gaseous WOBr, 10 Pa partial pressure, N2 buffer gas at 100 Pa by unimolecular rate theory on r2SCAN-D4//PBE0-D3(BJ) (remark: the same calculation in ωB97M-V missed its lab check on main-group rates; spin-orbit coupling is treated only roughly; a ground state's spin is unsure) → log10 of an upper bound on the total one-step unimolecular decomposition rate in s⁻¹ at 100 °C -49.0, log10 of an upper bound on the total one-step unimolecular decomposition rate in s⁻¹ at 200 °C -36.7, log10 of an upper bound on the total one-step unimolecular decomposition rate in s⁻¹ at 300 °C -28.6, log10 of an upper bound on the total one-step unimolecular decomposition rate in s⁻¹ at 400 °C -23.0
gaseous Al(CH3)2Br, 10 Pa partial pressure, N2 buffer gas at 100 Pa by unimolecular rate theory on r2SCAN-D4//PBE0-D3(BJ) (remark: the same calculation in ωB97M-V missed its lab check on main-group rates) → log10 of an upper bound on the total one-step unimolecular decomposition rate in s⁻¹ at 100 °C -26.5, log10 of an upper bound on the total one-step unimolecular decomposition rate in s⁻¹ at 200 °C -17.1, log10 of an upper bound on the total one-step unimolecular decomposition rate in s⁻¹ at 300 °C -11.0, log10 of an upper bound on the total one-step unimolecular decomposition rate in s⁻¹ at 400 °C -6.7, lower bound on the temperature at which the total one-step unimolecular decomposition rate reaches 0.01 s⁻¹ 565 °C
gaseous NbI3, 10 Pa in 100 Pa of N2 by unimolecular rate theory on CCSD(T)//PBE0-D3(BJ) (remark: the same calculation in ωB97M-V missed its lab check on main-group rates) → log10 of an upper bound on the total one-step unimolecular decomposition rate in s⁻¹ at 100 °C -25.5, log10 of an upper bound on the total one-step unimolecular decomposition rate in s⁻¹ at 200 °C -17.5, log10 of an upper bound on the total one-step unimolecular decomposition rate in s⁻¹ at 300 °C -12.5, log10 of an upper bound on the total one-step unimolecular decomposition rate in s⁻¹ at 400 °C -9.0, lower bound on the temperature at which the total one-step unimolecular decomposition rate reaches 0.01 s⁻¹ 780 °C
gaseous ZnCl2, 10 Pa partial pressure, N2 buffer gas at 100 Pa by unimolecular rate theory on PBE0-D3(BJ) (remark: the same calculation in ωB97M-V missed its lab check on main-group rates) → log10 of an upper bound on the total one-step unimolecular decomposition rate in s⁻¹ at 100 °C -47.0, log10 of an upper bound on the total one-step unimolecular decomposition rate in s⁻¹ at 200 °C -34.8, log10 of an upper bound on the total one-step unimolecular decomposition rate in s⁻¹ at 300 °C -26.9, log10 of an upper bound on the total one-step unimolecular decomposition rate in s⁻¹ at 400 °C -21.4
gaseous WCl5, 10 Pa in 100 Pa of N2 by unimolecular rate theory on CCSD(T)//PBE0-D3(BJ) (remark: the same calculation in ωB97M-V missed its lab check on main-group rates; spin-orbit coupling is treated only roughly) → log10 of an upper bound on the total one-step unimolecular decomposition rate in s⁻¹ at 100 °C -19.3, log10 of an upper bound on the total one-step unimolecular decomposition rate in s⁻¹ at 200 °C -11.7, log10 of an upper bound on the total one-step unimolecular decomposition rate in s⁻¹ at 300 °C -6.9, log10 of an upper bound on the total one-step unimolecular decomposition rate in s⁻¹ at 400 °C -3.6, lower bound on the temperature at which the total one-step unimolecular decomposition rate reaches 0.01 s⁻¹ 470 °C
gaseous CH2CHCHO, 10 Pa partial pressure, N2 buffer gas at 100 Pa by unimolecular rate theory on ωB97M(2)//PBE0-D3(BJ) (remark: the same calculation in ωB97M-V missed its lab check on main-group rates; faster routes may be missing) → log10 of an upper bound on the total one-step unimolecular decomposition rate in s⁻¹ at 100 °C -35.4, log10 of an upper bound on the total one-step unimolecular decomposition rate in s⁻¹ at 200 °C -24.3, log10 of an upper bound on the total one-step unimolecular decomposition rate in s⁻¹ at 300 °C -17.0, log10 of an upper bound on the total one-step unimolecular decomposition rate in s⁻¹ at 400 °C -12.0, lower bound on the temperature at which the total one-step unimolecular decomposition rate reaches 0.01 s⁻¹ 780 °C
gaseous PhMe, 10 Pa partial pressure, N2 buffer gas at 100 Pa by unimolecular rate theory on PBE0-D3(BJ) (remark: the same calculation in ωB97M-V missed its lab check on main-group rates; faster routes may be missing) → log10 of an upper bound on the total one-step unimolecular decomposition rate in s⁻¹ at 100 °C -34.5, log10 of an upper bound on the total one-step unimolecular decomposition rate in s⁻¹ at 200 °C -23.8, log10 of an upper bound on the total one-step unimolecular decomposition rate in s⁻¹ at 300 °C -16.7, log10 of an upper bound on the total one-step unimolecular decomposition rate in s⁻¹ at 400 °C -11.8, lower bound on the temperature at which the total one-step unimolecular decomposition rate reaches 0.01 s⁻¹ 750 °C
gaseous CH3C(CH2)CH3, 10 Pa partial pressure, N2 buffer gas at 100 Pa by unimolecular rate theory on ωB97M-V//PBE0-D3(BJ) (remark: this method missed its lab check on main-group rates; faster routes may be missing) → log10 of an upper bound on the total one-step unimolecular decomposition rate in s⁻¹ at 100 °C -34.2, log10 of an upper bound on the total one-step unimolecular decomposition rate in s⁻¹ at 200 °C -23.3, log10 of an upper bound on the total one-step unimolecular decomposition rate in s⁻¹ at 300 °C -16.1, log10 of an upper bound on the total one-step unimolecular decomposition rate in s⁻¹ at 400 °C -11.1, lower bound on the temperature at which the total one-step unimolecular decomposition rate reaches 0.01 s⁻¹ 705 °C